First-principles data

LDA run on In5AlAs6 (P3m1), Pb substituting for In (site 1 of 5), 1 in 15 finished: energy of substitution = 1.22 eV
PBE run on PtPdNi2 (Pmmm) finished: a = 2.715 Å, unit cell dimension b = 3.624 Å, unit-cell parameter c = 5.423 Å
r2SCAN run on B1 NaI, Te on the I site (Te_I), sublattice concentration 1/16 finished: computed largest gap near E_F = 3.774 eV, computed HOMO-LUMO energy gap ΔE_HL = 0.000 eV [expt.: undoped NaI (rock salt, Fm-3m): band gap = 5.9 eV (mostly low-temperature values)]
PBEsol run on NbVO5 (Cm) finished: E_form = -2.48 eV per atom